Simulation summary

gas-phase abstraction reaction of H atoms with GeCl2 to give GeCl and HCl
functional: PBE0-D3(BJ)//ωB97X-D3(BJ)
ΔH of reaction at 298 K: -17.2 kJ/mol

gas-phase reaction SiMe3(O2CH) → SiHMe3 + CO2
functional: PBE0-D3(BJ)
remark: not checked against measurements
enthalpy change of the reaction at 298 K: 83.3 kJ/mol
ΔrS(298 K, 1 bar): 136 J/(mol K)

gas-phase reaction Ni(Me-amd)2 → NiH(Me-amd) + CH3NC(CH3)NCH2, Me-amd: N,N'-dimethylacetamidinate
functional: ωB97M(2)//PBE0-D3(BJ)
remark: not checked against measurements; far from the other functionals; a ground state's spin is unsure
molar reaction enthalpy at 298 K: 326.9 kJ/mol

gas-phase reaction Ga(NiPr2)3 → GaH(NiPr2)2 + iPrN=CMe2
functional: ωB97M(2)//PBE0-D3(BJ)
remark: not checked against measurements
enthalpy change of the reaction at 298 K: 83.2 kJ/mol

gas-phase reaction HfCpCl3 + Si(NH2)(OSiH3)3 → Hf(NH2)Cl3 + Si(OSiH3)3(cyclo[CHCHCHCHCH]), second reactant: a molecular model of an amino group on oxide; surface modeled: silicon oxynitride
functional: ωB97M-V//ωB97X-D3(BJ)
remark: not checked against measurements
ΔH of reaction at 298 K: 134.3 kJ/mol
Gibbs free energy of reaction at 100 °C and 1 bar: 129.2 kJ/mol
Gibbs free energy of reaction at 200 °C and 1 bar: 127.8 kJ/mol
Gibbs free energy of reaction at 300 °C and 1 bar: 126.2 kJ/mol
Gibbs free energy of reaction at 400 °C and 1 bar: 124.7 kJ/mol

gas-phase reaction Al(C2H5)2Cp → Al(C2H5)Cp + C2H5
functional: r2SCAN-D4//PBE0-D3(BJ)
remark: not checked against measurements
molar reaction enthalpy at 298 K: 270.3 kJ/mol

gas-phase reaction PH3 + H2O → PH2(OH) + H2
functional: ωB97M-V//PBE0-D3(BJ)
remark: not checked against measurements
enthalpy change of the reaction at 298 K: 30.5 kJ/mol
Gibbs free energy of reaction at 298 K and 1 bar: 36 kJ/mol
Gibbs free energy of reaction at 500 K and 1 bar: 39 kJ/mol
Gibbs free energy of reaction at 700 K and 1 bar: 41 kJ/mol

the gas-phase reaction Si(nBu)(NMe2)3 → SiH(NMe2)3 + C4H8, C4H8: 1-butene
functional: ωB97M(2)//PBE0-D3(BJ)
remark: not checked against measurements
enthalpy change of the reaction at 298 K: 121.3 kJ/mol